First-principles data

compound  space group  functional  remark  E_mix (ref. TlHgInCl6 and TlHgInBr6, both P312) [meV per atom]
TlHgInBr3Cl3  P1  DFT-LDA  doubtful: it includes the strain energy of another functional's geometry  2.073